DFT results

Formula, Case, Theory, Remark, ¹⁷O quadrupole coupling C_Q (eQV_zz/h) [MHz]
a-In-Ga-O (cation ratio In:Ga = 1:5), "O atom (bonded to 2 In and 1 Ga at 1.82 to 2.08 Å), defect-free, quenched sample 5", HSE06 on r2SCAN geometries, such values missed their lab check; a learned potential made the glass, 4.94